SevenNet-0 (machine-learned potential) predicts that Ta₂Nb₄CN₂ (C2) (remark: without LO-TO splitting) has a highest phonon wavenumber at q = 0 (without LO–TO splitting) of 556 1/cm. EAM (force field) gives Pt₄Cu (I4/m) an elastic modulus C44 of 97.83 GPa, a Hill-averaged Poisson ratio of 0.376, an aggregate compressional wave velocity V_P of 4.327 km/s, a polycrystalline transverse sound velocity of 1.929 km/s and a Debye temperature from elastic wave velocities of 267.9 K. RS-DDH predicts that Sr2SiO4 (I4/mmm) has a calculated lowest direct band-gap energy E_dir of 7.056 eV. HSE06 hybrid DFT predicts that Cs₃KAu₂AsP (Pm) (-1% (001) biaxial strain) has a calculated E_g of 1.40 eV.